HSE06 run on monoclinic indium gallium telluride (InGaTe3) in Cc, no. 9 finished: mean atomic volume = 34.6 Å³/atom